DFT results

Compound & Space group & Theory & Energy of the lowest non-ferromagnetic order relative to the ferromagnetic state [meV per magnetic atom] \\
\hline
Fe2O6TcZn & R3, #146 & DFT-r2SCAN & -237 \\